{"formula": "amorphous In-Zn oxide (In:Zn = 1:2)", "case": "In atom (neighbours O at 2.06, 2.19, 2.22, 2.24 and 2.25 Å; H at 1.84 Å; nearest metal In at 3.02 Å; 1.84 Å from the defect) at an O vacancy holding two H (charge 0; as two H on metals; the missing O was bonded to 2 In and 2 Zn; nearest metals Zn at 1.9 Å, In at 2.4 Å, Zn at 2.6 Å, In at 2.8 Å and Zn at 3.0 Å)", "xc": "HSE06 on r²SCAN geometries", "remark": "such values missed their lab check, which had only other elements; a learned potential made the glass", "nuclear quadrupole interaction constant C_Q(¹¹⁵In) [MHz]": 166, "quadrupolar asymmetry parameter ηQ": 0.34}
{"formula": "indium gallium oxide (amorphous, 2 In per 1 Ga)", "case": "In atom (neighbours O at 2.02, 2.03, 2.10 and 2.10 Å; nearest metal Ga at 3.14 Å; 2.27 Å from the defect) at an O vacancy (charge +2; the missing O was bonded to 3 In and 1 Ga; nearest metals In at 2.3 Å, Ga at 2.4 Å, In at 2.5 Å, In at 3.2 Å and Ga at 3.5 Å)", "xc": "LAK on r²SCAN geometries", "remark": "such values missed their lab check, which had only other elements; a learned potential made the glass", "nuclear quadrupole interaction constant C_Q(¹¹⁵In) [MHz]": 321, "quadrupolar asymmetry parameter ηQ": 0.45}